Calculated properties

[PET-OMat-S (machine-learned potential)] In5PAs4 (Imm2), +2.25% biaxial strain in the (100) plane: average volume per atom = 30 Å³ per atom
[DFT (r2SCAN)] Ti2Co3Ni2Al3 (P4mm): average volume per atom = 12 Å³ per atom
[DFT-PBEsol] In4NPAs2 (P-4m2): average volume per atom = 24 Å³ per atom
[DFT-PBEsol] MnFeNi4Ga2 (P4/mmm), +3% uniaxial deformation along [001]: average volume per atom = 11 Å³ per atom
[DFT-PBEsol] Li2KAsI6 (R-3): average volume per atom = 37 Å³ per atom
[DFT-PBEsol] full-Heusler Co2FeSi: average volume per atom = 11 Å³ per atom
[DFT-PBEsol] Cd5Zn2Te7 (R3m): average volume per atom = 32 Å³ per atom
[rev-vdW-DF2] PbHgSe2 (Amm2), 1 GPa: average volume per atom = 26 Å³ per atom
[CHGNet 0.3.0+D3(BJ) (machine-learned potential)] C16H14IN3S2 (P1), 4.5 GPa: average volume per atom = 8 Å³ per atom
[DFT-PBEsol] PtAu2AgIn2 (R3m), 1.5 GPa: average volume per atom = 20 Å³ per atom
[DFT (r2SCAN)] Ba2IrO4 (I4/mmm), +2% biaxial strain in the (001) plane: average volume per atom = 16 Å³ per atom
[PET-MAD-S 1.6 (machine-learned potential)] Ta2W3Mo2 (R-3m), biaxially strained by -1% in the (0001) plane: average volume per atom = 16 Å³ per atom